Simulation summary

Nb3TeCl7, sheet by HSE12 → theoretical widest gap near the Fermi level 2.019 eV, theoretical gap between filled and empty levels 2.019 eV
La2Pd4AgSb3 [C222], As on the Sb site (5-fold site), 1/9 substitution by PET-MAD-S 1.6 (machine-learned potential) → substitution energy -0.2 eV
FeVO4 [I-4m2] by PBEsol → lattice constant a 5.759 Å, lattice constant c 8.182 Å
Cs2LuAgF6 [Fm-3m], (110) surface, 6.4 Å thick film by HSE06 → electron affinity 2.6 eV
CaTi2O4 [Cmcm] by HSEsol → density of states within about 0.4 eV of the Fermi level 0.080 states/eV per atom
Cu2MnGaSe4 [I-42m], neutral Cu-on-Mn antisite defect, cell size N_atoms = 32 by PBEsol → mean outward shift of the defect site's first shell of neighbours -0.056 Å, largest shift of a host atom 0.061 Å
Rh3Pt7 [C2/m], (100) surface, 20.6 Å film by r²SCAN → surface energy 2.3 J/m²
HBiSe2O6 [Cmc2_1], 2D form, N = 2 layers by HSE12 → theoretical smallest direct gap 4.786 eV
filled skutterudite Co4SnSb12 by HSE06 → density of states within about 0.4 eV of the Fermi level 0.242 states/eV per atom
Pb6SSe3Te2 [P4mm], neutral Te-on-Se antisite defect (site 1 of 3), 24-atom supercell, referenced to the pure elements by r²SCAN → formation energy 0.4 eV
ordered Fe4NiIn1.5Ga0.5 [Pm] by PBEsol → volume 13 Å³ per atom
La2Zn5Al3 [P-4m2], neutral C at an interstitial site, cell size N_atoms = 30 by PBEsol → density of states within about 0.4 eV of the Fermi level 0.422 states/eV per atom
TiCoSi [P-62m] by SCAN+rVV10 → density of states within about 0.4 eV of the Fermi level 0.616 states/eV per atom
ZrCo2P2 [Fmmm] by r²SCAN → magnetic moment 0.3 μB per atom
Ru4PdSi5 [P4/mmm], (110) surface, 8.2 Å thick film by r²SCAN → density of states within about 0.2 eV of the Fermi level 0.401 states/eV per atom
YScPd4Sn2 [R-3m], Sb on the Sn site, 1/8 substitution by r2SCAN+SOC → density of states within about 0.4 eV of the Fermi level 0.453 states/eV per atom
PdNi2B [Cmcm], (001) surface, 10.0 Å thick film by EV93 → density of states within about 0.2 eV of the Fermi level 0.661 states/eV per atom
TiTaMoRh [F-43m], (110) surface, 4.4 Å thick film by r2SCAN+SOC → density of states within about 0.2 eV of the Fermi level 0.717 states/eV per atom
Mo5Ge3 [C2/c] by r²SCAN → density of states within about 0.4 eV of the Fermi level 0.649 states/eV per atom
NbTi2SnS8 [C2], 2D form, N = 3 layers by rVV10 → density of states within about 0.2 eV of the Fermi level 0.284 states/eV per atom
CaMnRuGe2 [I-4m2], (100) surface, 8.0 Å thick film by r²SCAN → density of states within about 0.2 eV of the Fermi level 0.441 states/eV per atom, spin polarisation near the Fermi level -28.57 %, largest spin moment on one atom 3.706 μB
MgAg5Ga6 [C2/m], (010) surface, 4.4 Å thick film by PBEsol → work function 4.6 eV
ordered AlP0.8As0.2 [Cm], (010) surface, 3.9 Å thick film by PBEsol → ionization energy 6.0 eV
CoGeTe [Pbca], neutral Te-on-Co antisite defect, 24-atom supercell, referenced to the pure elements by MACE-MPA-0 (machine-learned potential) → formation energy 2.5 eV
ZrTiNi2Ge2 [R3m], (11-20) surface, 8.1 Å film by r²SCAN → mean distance to the nearest neighbour 2.396 Å, distance between the film's outermost nuclei 6.189 Å, shortest distance between two atoms 2.344 Å
ScTaRuIr [F-43m] by rMS-RPBEl → density of states within about 0.4 eV of the Fermi level 0.826 states/eV per atom
WPd4 [I4/m], (001) surface, 3.8 Å thick film by HSE06 → work function 5.0 eV
HgSn3SbAs [P2_1/m] by BEEF-vdW (remark: doubtful: it includes the strain energy of another functional's geometry) → formation energy 0.1 eV per atom
RuIrO4 [Cmmm], N substituting for O (next to 2 Ir and 1 Ru), 1 in 16 by PBEsol+DMFT → largest lasting moment of a d shell in the paramagnet 0.385 μB, largest instantaneous moment of a d shell 1.522 μB
SrVSi2O7 [P2_1/m], Nb on the vanadium site, 1/4 substitution by HSE06 → largest spin moment on one atom 0.793 μB
ordered Cs0.75Rb0.25BiH [P1] by MS-PBEl → electron effective mass 0.41 electron masses
RuAl8 [I4/mmm], (100) surface, 12.6 Å thick film by HSE12s (remark: doubtful: it includes the strain energy of another functional's geometry) → surface energy 1.0 J/m²